First-principles data

Crystal & Space group & System & Method & Remark & Result \\
\hline
cubic niobium metal & Im$\bar{3}$m, No. 229 & free-standing 0.94 nm thick (110) film, 4 atomic layers, 300 K, current along [001] & PBEsol + non-self-consistent spin-orbit coupling on rescaled r2SCAN geometries & not checked against measurements & ballistic electrical conductance per unit transverse length 20.2 G₀/nm; conductance per unit cross-section in the ballistic limit 1.69 ×10¹⁵ S/m²; (G$_{bal}$/A)/(G$_{bal}$/A)_bulk 0.855; conductivity relative to bulk at the same constant relaxation time 0.796 \\
diamond cubic Si & Fd-3m & As on Si's site next to interstitial C, charge -1, Cs symmetry, local vibrational mode: the 2nd highest of 2, mainly a stretch of As-C & RPBE at r2SCAN's lattice & - & vibrational wavenumber in the harmonic approximation using a cell with 64 sites and a single k point 714 cm-1 \\